Computed values

When the Langmuir–Hinshelwood step MoCl5* + H* → MoCl4* + HCl* on the (110) surface of Mo precovered with 10.7 H per nm² (1.12 nm² cell) is calculated with RPBE//rev-vdW-DF2 (remark: the layer rearranges into a higher form than its reference, and a lower one may exist; an adsorbed state may be short-lived; it may split as it lands; a ligand has nearly left the adsorbed molecule; only an estimate, as no saddle converged), the activation energy relative to the separately adsorbed reactants is 1.61 eV.

When the conversion of adsorbed N2H4 and adsorbed oxygen into adsorbed NH2NH and adsorbed OH on Ru(10-11) is calculated with optB88-vdW//rev-vdW-DF2 (remark: the same calculation in rev-vdW-DF2 missed its lab check; the barrier may be too low, as DFT didn't follow the whole path), the activation energy relative to the separately adsorbed reactants is 0.55 eV.

We ran optB88-vdW//rev-vdW-DF2 on the conversion of adsorbed CH2C(O)O and adsorbed oxygen into adsorbed CHC(O)O and adsorbed OH on Ir(111) (remark: the same calculation in rev-vdW-DF2 missed its lab check) and found that its activation energy relative to the separately adsorbed reactants is 1.60 eV.